Crystal  Symmetry  Case  Theory  Remark  Magnetic moment [μ_B/atom]
TiSTe  P-6m2  -  LDA  -  0.00
AlCuCoIr  F-43m  -  HISS  -  0.40
Ba2LaRuO6  R-3  -  r2SCAN  not the ground state  0.30
PbVO2H  P4/mmm  on the lattice of BaVO2H  AM05  -  0.33
CuNi  Pm-3m  keeping the PdCu lattice  LDA  -  0.09
SnMn  P2_13  keeping the MnGe lattice  HISS  -  1.83
MnN  P-62m  -  r2SCAN  -  1.35
Au2AgMnS4  I-42m  -  WC  -  0.25